## third transition state in the aqueous cleavage of the Ti-O bond of TiF3-OSi(OH)3 (a cluster model of a silicate of Ti) by H3PO4, 3 further explicit waters, etchant at 1 mol/L, a path on which the metal first binds the new group; at this point: Ti-O breaks
ωB97M-V/SMD//B3LYP-D4 results
intrinsic atomic orbital partial charge on the central titanium atom: 1.67 e
net atomic charge of the leaving O from IAO population analysis: -0.92 e